Computed values

| formula | space group | theory | computed energy band gap [eV] | experiment |
|---|---|---|---|---|
| GaInO3 | R3c | AM05 | 1.47 | GaInO3 (β-Ga2O3 type, C2/m): band gap = 3.3 eV (approximate) |